Computed values

Formula  Symmetry  Case  Method  Remark  Isotropic ¹⁷⁷Hf hyperfine coupling a [MHz]  Axial ¹⁷⁷Hf hyperfine coupling b (A∥ = a + 2b) [MHz]
HfO2  Pca21  Ta on Hf's site next to Y on Hf's site, charge +1, spin 1/2, about C1 symmetry, nucleus: Hf with 7 O at 2.08 to 2.25 Å, 2.11 Å from the atom with the most spin  DD-PBE0 on HSE06 geometries  the electron may be partly the host's own; the isotropic part lacks core polarization  -18.2  -0.60